PET-MAD-S 1.6 (machine-learned potential) gives PdRaI6 (#166) a bulk modulus of 19 GPa.